Calculated properties

[PBE0-D3(BJ)//ωB97X-D3(BJ)] gas-phase dissociative ionization e⁻ + SiMe2(OSiMe3)2 → SiMe2(OSiMe3) + OSiMe3⁺ (rearranged) + 2 e⁻, parent molecule: octamethyltrisiloxane (remark: not checked against measurements): minimum energy thermochemically required for the reaction at 0 K = 11.84 eV
[r²SCAN-D4//ωB97X-D3(BJ)] I⁺ fragment ion production via e⁻ + ZrClI → ZrCl + I⁺ + 2e⁻ in the gas phase (remark: not checked against measurements; includes a large, rough spin-orbit shift; a ground state's spin is unsure): minimum energy thermochemically required for the reaction at 0 K = 14.21 eV